PBEsol ΔSCF on r2SCAN+rVV10 geometries gives a C atom (in C10H23MoN3; bonded to N and 3 C; one of 2 alike) of the adsorbed product of the step O-Mo(NtBu)2(NMe2)* + O → O-Mo(NtBu)2(NMeCH2)* + OH (earlier: Mo(NtBu)2(NMe2)2 binds at O-H and loses NMe2 as HNMe2) on α-cristobalite SiO2(101) with 4.9 single silanols per nm² (coverage 0.61 per nm²) (remark: its lab check passed, but had no case like this; the product may have lower forms) a C 1s core-electron binding energy (CEBE) from the adsorbate-free substrate's vacuum level on a scale anchored to one measured line of 291.28 eV.
DD-r2SCAN gives C substituting for N in β-Si3N4 (P6_3/m) (on the N site with 3 Si neighbours at a mean 1.73 Å, net spin 0 μB at charge +1 and 1 μB at charge 0) (remark: such values missed their lab check) an energy released on relaxing charge state +1 from the equilibrium geometry of charge state 0 to its own of 1.20 eV and an energy released on relaxing charge state 0 from the equilibrium geometry of charge state +1 to its own of 3.74 eV.
r2SCAN+rVV10 gives one Mg atom on free-standing graphene with a divacancy whose 4 rim atoms are replaced by O (remark: this method missed its lab check) a binding energy at the most stable site, relative to the free atom (positive = bound) of 0.79 eV, an energy relative to bulk Mg at its deepest site of 1.03 eV and an energy at the most stable site relative to an adatom on the pristine sheet of -0.64 eV.
optB88-vdW//r2SCAN+rVV10 predicts that the reaction [C2H5S2]* + MoO2Cl2 → Cl* + [C2H5S2]MoO2Cl at a full inhibitor layer of 1,2-ethanedithiol (bound by ethanedithiol + OH* → C2H5S2* + H2O; 2.7 per nm²) on a-Al2O3 (7.2 OH/nm²) (1.11 nm² cell) (remark: not checked against measurements; in the adsorbed product the ligand only bridges to the surface; one patch of a glass that a learned potential made; the slab has a lower form) has a ΔE_rxn (separated reactants → adsorbed products) of -1.40 eV.
r2SCAN on HSE06 geometries predicts that a pair made of Sn substituting for Ga and a Zn vacancy in InGaZnO4 (P2/m) (Ga and Zn ordered in rows, charge 0, spin 1/2, about C1 symmetry, nucleus: Ga with 5 O at 1.86 to 2.18 Å, 4.46 Å from the atom with the most spin) (remark: this charge is never the stable one) has a ⁶⁹Ga quadrupole coupling constant of 14.6 MHz and a Voronoi spin population of the atom of 0.000 electrons.
r2SCAN+rVV10 predicts that AlN in the flat-layer P6_3/mmc-type hexagonal structure (planarity imposed), 4.17% of cation sites occupied by Yb (stress-free, one quasi-random Al46Yb2N48 cell) has a mean Bader charge on Al atoms of 2.52 e, a mean Bader charge on Yb atoms of 1.89 e and a mean Bader charge on N atoms of -2.50 e.
binary-encounter-Bethe (BEB) theory on Hartree-Fock orbitals with an ωB97M-V threshold predicts that gaseous TaO(OH)2 (name: dihydroxooxotantalum) (remark: not checked against measurements; Hartree-Fock's electronic state may differ from DFT's) has a maximum of the total ionization cross section σ_ion(E) for electron collisions of 8.91 Å² and an electron ionization (EI) cross-section peak energy of 90 eV.
HISS predicts that Mn substituting for Hf in ordered Hf0.5Zr0.5O2 (Pc) (net spin 4 μB at charge -1 and 5 μB at charge -2) has a ΔQ (-1/-2) of 2.84 amu^½ Å and a maximum atomic displacement between charge states -1 and -2 of 0.22 Å.
vdW-DF2 predicts that NH2 adsorbed on bare Ru(0001) (coverage 0.99 per nm², intact) has a shortest N-Ru bond length between adsorbate and surface of 2.17 Å.
r2SCAN gives missing O atom near the interface of amorphous HfO2 with amorphous InGa3Zn2O8 (0.1 Å into the amorphous HfO2 from interface 2, total charge +1, reaction: H in the O vacancy → the vacancy + H on a nearby anion) (remark: one path at one site in one model; the products have a lower arrangement; only H's modes are counted; not checked against measurements) a forward-barrier shift from zero-point motion with hydrogen of -0.029 eV, a ΔZPE of the forward barrier for D of -0.020 eV, a zero-point energy correction to the reverse barrier for hydrogen of -0.156 eV, a ZPVE correction to the reverse reaction barrier with D of -0.110 eV, a zero-point energy correction to the reaction energy, with hydrogen of 0.127 eV and a ΔE_ZPE (reaction, D) of 0.090 eV.
LAK + Boltzmann transport with a constant relaxation time predicts that B19 MoIr (Pmma) (r2SCAN structure, axes b < a < c) (remark: the same calculation in r2SCAN missed its lab check on Hall coefficients for a constant mean free path) has a weak-field ordinary Hall coefficient at 295 K with the magnetic field along the a axis of 2.16 ×10⁻¹⁰ m³/C, an ordinary R_H (B ∥ b, B → 0, 295 K) of 2.56 ×10⁻¹⁰ m³/C, a normal Hall coefficient at 295 K in a weak magnetic field parallel to c (negative for n-type conduction) of 1.28 ×10⁻¹⁰ m³/C and an ordinary ⟨R_H⟩ (295 K, B → 0, orientation average) of 2.00 ×10⁻¹⁰ m³/C.
PBEsol on rescaled r2SCAN geometries predicts that a self-supporting film (orientation (010), thickness 0.9 nm) of TiSi2 (Cmcm) (6 atomic layers, both faces Si-terminated and cut 1.99 Å above the next Ti layer, 300 K, current along [001]) (remark: not checked against measurements) has a G_ball/W (ΔE_F = -0.2 eV) of 10.7 G₀/nm, a G_ball/W (ΔE_F = -0.1 eV) of 11.0 G₀/nm, a G_ball/W (ΔE_F = +0.1 eV) of 7.91 G₀/nm and a G_ball/W (ΔE_F = +0.2 eV) of 7.19 G₀/nm.
r2SCAN on PBEsol geometries predicts that randomly distributed S_Al substitutional defects in RuAl (Pm-3m) (2.8 per 100 lattice sites, or 6% of the Al sites) has a rough proportion of the projected density of states (PDOS) at the Fermi energy due to ruthenium of 100 %, a rough proportion of the projected density of states (PDOS) at the Fermi energy due to aluminum of 0.0 % and a rough proportion of the projected density of states (PDOS) at the Fermi energy due to sulfur of 0.0 %.
HSE06 gives interstitial B in BN (F-43m) (charge 0, spin 1/2, about C2v symmetry, nucleus: B with 4 N at 1.43 to 1.60 Å, 1.43 Å from the atom with the most spin, mean of 2 alike) (remark: in a test radical the isotropic part was over 25% off the all-electron value) a smallest-magnitude ¹¹B A-tensor principal component of -8.04 MHz, a principal ¹¹B hyperfine coupling constant with the second-largest absolute value of -14.7 MHz, a ¹¹B hyperfine tensor eigenvalue of largest magnitude of -15.9 MHz and a core spin-polarisation contribution to the ¹¹B Fermi contact term of 1.85 MHz.
LAK on r2SCAN geometries predicts that an O atom (bonded to 3 In and 1 Zn; 3.95 Å from the defect) at an O vacancy (charge 0; the missing O was bonded to 2 In and 1 Zn; nearest metals In at 1.7 Å, In at 1.9 Å, Zn at 2.1 Å, In at 3.4 Å and In at 3.5 Å) in amorphous In-Ga-Zn oxide (In:Ga:Zn = 10:1:1) (remark: such values missed their lab check; a learned potential made the glass; it may ionize in a larger cell) has a ¹⁷O quadrupole coupling constant (C_Q) of -1.50 MHz.
r2SCAN-D4//ωB97X-D3(BJ) predicts that F⁻ production by DEA to gas-phase CF2ClBr with CFClBr as the neutral fragment (remark: not checked against measurements) has an E_th (thermochemical, 0 K) of 1.44 eV.
RPBE on rescaled r2SCAN geometries gives an interstitial Cl atom in TiAl3 (I4/mmm) (most stable site, Cl next to 3 Al and 2 Ti, host Al displaced off the lattice sites, Cl taken from HCl with release of H2) (remark: not checked against measurements) a heat of solution without zero-point correction of 4.70 eV and an E_sol incl. r2SCAN ZPE of 4.71 eV.
HSE06 gives one F atom replacing one O atom in amorphous In-Ga-Zn oxide (In:Ga:Zn atomic ratio 3:1:2) (at an O site originally bonded to Ga at 1.85 Å, Zn at 2.02 Å, Zn at 2.05 Å, In at 2.11 Å, Fermi level at the conduction band minimum, against ½F2 and ½O2) (remark: a learned potential made the glass; not checked against measurements; one site in one model) an E_f (q = +1) of -0.84 eV.
RPBE + transition-state theory with r2SCAN vibrations predicts that CaSi (Cmcm) (stoichiometric crystal) (remark: the same calculation in r2SCAN missed its lab check on diffusion in compounds; a lower path may exist) has an E_a of the formula-unit net-transport diffusivity (not tracer) at 300 °C, ∥ b of 2.85 eV, a log10 of the mass-transport (not tracer) diffusion coefficient of whole formula units in cm²/s at 100 °C along the b axis of -37.7, a log10 of the mass-transport (not tracer) diffusion coefficient of whole formula units in cm²/s at 300 °C along the b axis of -24.3 and a log10 of the mass-transport (not tracer) diffusion coefficient of whole formula units in cm²/s at 400 °C along the b axis of -20.5.
rev-vdW-DF2 gives SiMe3F adsorbed on bare NiAl(110) (coverage 1.08 per nm², intact) a shortest F-Al bond length between adsorbate and surface of 2.15 Å.
HSE06-D3(BJ)//r2SCAN+rVV10 gives the reaction AsH2C(CH3)3(g) → AsHC(CH3)3* + H* (dissociative adsorption) at neighbouring atoms of two dimers in one row (bare Si and bare Si) on clean (001) surface of silicon with 2×1 periodicity (2.36 nm² cell) (remark: not checked against measurements; the path was followed in a higher electronic state) an E(product) − E(separated reactants) of -2.56 eV.
PBEsol predicts that polar orthorhombic Hf0.25Zr0.75O2 (S.G. 29, Pca21), 4.69% O site vacancies, uncompensated (stress-free, one quasi-random Zr24Hf8O61 cell, uniform polarization reversal through the tetragonal structure) (remark: the same calculation in r2SCAN+rVV10 missed its lab check; real films switch at far lower fields) has an intrinsic switching field from the maximum slope of the energy path, forward of 12.9 MV/cm and an E_c (intrinsic, max. path slope, backward) of 12.9 MV/cm.
PBEsol predicts that Be substituting for Ga in β-Ga2O3 (tetrahedral Ga site, charge -1) has an interatomic separation r(Be-O) for the 2 O atoms closest to Be of 1.66 Å, a Be–O bond-stretching stiffness for each of the 2 O atoms closest to Be of 4.4 eV/Å², a Be–O distance (3rd nearest O atom) of 1.68 Å, a spring constant for stretching between beryllium and the 3rd closest oxygen atom of 3.4 eV/Å², a Be–O distance (4th nearest O atom) of 1.81 Å and a spring constant along the line from beryllium to the 4th closest oxygen atom of -0.7 eV/Å².
rev-vdW-DF2 gives Al(Me-amd)(C2H5)2* on mixed Al/Ir-terminated IrAl(110) (Me-amd: N,N'-dimethylacetamidinate) a change in zero-point energy upon adsorption of 0.09 eV, a total net Bader charge summed over the adsorbate atoms of 0.19 e, an adsorption-induced work function change at a coverage of one adsorbate per 1.79 nm² of -1.04 eV and a harmonic ν_max of the adsorbate of 3086 1/cm.